rev-vdW-DF2 gives SiH3N(C(CH3)(NCH3))(CH3) adsorbed on Si-terminated MnP-type RhSi(011) (axes b < a < c) (remark: some starts fell apart, so it may be short-lived) a zero-point energy change on adsorption of 0.03 eV, a net Bader charge on the adsorbate of -0.09 e, a work function change on adsorption (one adsorbate per 1.58 nm²) of -1.18 eV and a highest harmonic wavenumber of the adsorbate of 3083 cm-1.